formula	symmetry	case	functional	remark	result
clean alpha-Al$_{2}$O$_{3}$ (0001)	-	gain peak (mostly the antisymmetric deformation of CH3 bonded to N) in the infrared difference spectrum (after less before, reacting groups only, field normal to the surface, 20 cm-1 line width) of the step SiMe3(NMe2) → SiMe3* + NMe2*, cell covering 1.4 square nanometres	r²SCAN+rVV10	such values missed their lab check in r2SCAN+rVV10; the product may have lower forms	harmonic wavenumber 1505 cm-1
c-Si	-	$\mathrm{Bi_{Si}}$-$\mathrm{C_{i}}$ pair, charge +1, Cs symmetry, local vibrational mode: the 2nd highest of 3, mainly a stretch of Si-C	RPBE at r²SCAN's lattice	-	harmonic wavenumber (64-site cell, one k-point) 914 cm-1
amorphous SiO$_{2}$ surface carrying 4.1 × 10¹⁴ OH/cm²	-	band of the antisymmetric Mo-Cl stretch of Cl bonded to Mo (mixed with the skeletal bend at Mo bonded to four Cl and two O; skeletal bend at Si bonded to four O; 2 modes per cell) at the reacting site before the step O-H* + O-MoCl4* → (O)2MoCl3* + HCl (earlier: MoCl5 binds at O-H and loses Cl as HCl), cell covering 1.5 square nanometres	rev-vdW-DF2	such values missed their lab check in r2SCAN+rVV10; one small patch, and a learned potential made the glass; less sure, as it couples to atoms that were held	harmonic wavenumber (intensity-weighted mean) 328 cm-1
β-Si$_{3}$N$_{4}$	P6$_{3}$/m	$\mathrm{Hf_{Si}}$-$\mathrm{Mg_{Si}}$ pair, charge -1, C1 but nearly Cs symmetry, local vibrational mode: the 2nd highest of 2, mostly of atoms other than the defect's Mg	r²SCAN	-	harmonic wavenumber 1199 cm-1
bare monoclinic HfO$_{2}$ ($\bar{1}$11) slab	-	band of the C-H stretch of CH3 bonded to N (the 3rd highest in wavenumber of 3 such; one mode per cell) at the reacting site after the step SiMe3(NMe2) → SiMe3* + NMe2*, cell covering 1.3 square nanometres	rev-vdW-DF2	such values missed their lab check in r2SCAN+rVV10; the product may have lower forms	harmonic wavenumber 2717 cm-1